We ran B3LYP-D4/C-PCM with 12 explicit outer waters on the [Bi(H2PO4)2(H2O)4]⁺ cation in water (pentagonal pyramidal, singlet, ligand bound by 2 phosphoryl O, protonated at phosphoryl O ×4; ligand, in any protonation state: phosphate) and found that its mean Bi–O_phosphoryl distance is 2.285 Å, its mean Bi–O(water) bond distance is 2.496 Å, its hydrogen-bond number NHB (donor: solute, acceptor: outer waters) is 8 and its H-bond count with outer waters (solute as acceptor) is 5.

We ran LAK with a full core hole on r2SCAN geometries on an O atom (of a hydroxyl; neighbours Ga at 1.93 Å (which has 5 O), Ga at 1.94 Å (4 O); H at 0.970 Å; 0.97 Å from the defect) at interstitial H (charge +1; as a hydroxyl; nearest metals Ga at 2.5 Å, Ga at 2.5 Å, Zn at 2.9 Å, In at 3.0 Å and In at 3.9 Å) in amorphous indium gallium zinc oxide with an atomic ratio of In:Ga:Zn = 1:2:1 (1 eV broadening applied, energy calibrant: measured ZnO peak) (remark: not checked against measurements; a learned potential made the glass) and found that its X-ray absorption cross-section σ at O K-edge peak 1 of 2 is 1.29 Mb and its σ_peak (O K-edge, 2nd of 2 peaks) is 1.38 Mb.

When the aqueous cleavage of the Si-Si bond of SiH(SiH3)2-SiH3 (a cluster model of silicon) by water (6 further explicit waters, in pure water, associative path) is calculated with ωB97M-V/SMD//B3LYP-D4 (remark: this method missed its lab check), the ΔG‡(25 °C, largest rise from reactants or any earlier minimum) is 140.2 kJ mol⁻¹ and the per-bond log10 TST rate (rate in s⁻¹) in water alone at T = 25 °C is -11.8.

We ran LAK on r2SCAN geometries on an O atom (bonded to 2 In and 2 Zn; 3.79 Å from the defect) at an O vacancy holding one H (charge +1; as H on metal; the missing O was bonded to 3 In; nearest metals In at 2.0 Å, In at 2.0 Å, In at 2.2 Å, Zn at 3.3 Å and In at 3.6 Å) in amorphous In-Zn-O with In:Zn = 5:1 (remark: such values missed their lab check; a learned potential made the glass) and found that its ¹⁷O C_Q is 3.33 MHz.

We ran r²SCAN on an In atom (bonded to 5 O and 1 H; to 5 O without the defect; 2.02 Å from the defect) at an O vacancy with one H 2.4 Å away (charge -1; as H on metal; the missing O was bonded to 1 In, 1 Ga and 2 Zn; the metals nearest to the vacant site are In at 1.7 Å, In at 1.9 Å, Ga at 2.5 Å, In at 2.5 Å and In at 3.4 Å) in amorphous indium gallium zinc oxide with an atomic ratio of In:Ga:Zn = 3:2:1 (remark: such values missed their lab check, which had only other elements; a learned potential made the glass; it may ionize in a larger cell; metals trap two of the electrons, and in HSE06 such forms are almost never as stable as charge +1; the sign means little, as η is near 1) and found that its QCC C_Q for In-115 is 217 MHz and its electric field gradient asymmetry parameter is 0.91.

We ran HISS on an O vacancy with added Cl near the interface of HfO2/SiO2 on Si(001) (in amorphous SiO2, 0.1 Å from interface 1, where the upper (001) face of Si meets SiO2) (remark: one site in one model; shallow levels aren't counted; the passivant doesn't stay bonded at the defect; its depth differs with its charge) and found that its stable defect charge state q from VBM to CBM of Si is -1 e.

When the reaction H2S(g) → S(surface) + H2(g) on S/CoSi2(111) (Si-Co-Si trilayer termination) at 0.9 S nm⁻², from the clean surface (1.10 nm² supercell) is calculated with r2SCAN+rVV10 (remark: not checked against measurements), the cumulative average reaction energy up to this coverage, starting from zero is -1.21 eV.

When one impact of a neutral 5 eV Cl atom on bare Ru(0001) (incident along the normal, on a line that passes 0.77 Å from Ru at the top and 1.30 Å from Ru 2.0 Å below the top, slab at 0 K, depths below the host's highest atom, negative above it) is calculated with r2SCAN molecular dynamics (remark: the total energy wasn't well conserved; one trajectory, not a mean), the kinetic energy carried by the projectile 61 fs into the trajectory is 4.71 eV, the kinetic energy carried by the projectile 73.5 fs into the trajectory is 4.49 eV, the kinetic energy carried by the projectile 131.1 fs into the trajectory is 3.06 eV, the kinetic energy carried by the projectile 190.3 fs into the trajectory is 4.11 eV, the kinetic energy carried by the projectile 238.2 fs into the trajectory is 1.74 eV and the kinetic energy carried by the projectile 369 fs into the trajectory is 0.64 eV.